Simulation summary

Calculations on RuAl (CsCl prototype), Σ3 (112)[1-10] symmetric tilt grain boundary, S on Ru site (1 solute atom per 0.87 nm²) with RPBE (remark: not checked against measurements) yield a solute binding energy at the most stable site relative to a substitutional site in bulk RuAl, negative if bound of -0.91 eV. With DFT (r2SCAN), we obtain for Ti substituting for Ru at the coincidence interface of RuAl(110) with Ti-terminated TiN(111) (substituting on the most open Ru site, one solute atom per 1.64 nm², matched at 13:21 surface cells, rotated by 11.3°, TiN strained by 1.7% and -1.2%) (remark: not checked against measurements; an idealized interface, with no sites tried inside the TiN) an energy of the segregated solute minus that of the solute on a substitutional site in bulk RuAl of 0.62 eV. With DFT (r2SCAN), we obtain for P in place of Ru at the RuAl(110) / 3C-SiC(111) (Si-terminated) coincidence interface (substitutional solute on the Ru sublattice at 3.2 Å from the interfacial plane, 1.64 nm² per solute, 13:20 supercell matching, rotation 16.1°, in-plane strain in SiC of 0.8% and -1.3%) (remark: not checked against measurements; an idealized interface, with no sites tried inside the SiC; the host has moments that may be an artifact) an energy of the segregated solute minus that of the solute on a substitutional site in bulk RuAl of -0.64 eV. With DFT (r2SCAN), we obtain for Ti substituting for Ru at the metastable form of the coincidence interface of RuAl(110) with O-terminated α-quartz SiO2(0001) (substitutional solute on the Ru sublattice at 2.6 Å from the interfacial plane, 1.26 nm² per solute, 10:6 supercell matching, rotation 0°, in-plane strain in SiO2 of 1.1% and -1%) (remark: not checked against measurements; an idealized interface, with no sites tried inside the SiO2; the partner has distorted; the clean interface may be only metastable; the host has moments that may be an artifact; the interface was relaxed in a higher electronic state) an energy of the segregated solute minus that of the solute on a substitutional site in bulk RuAl of -2.47 eV.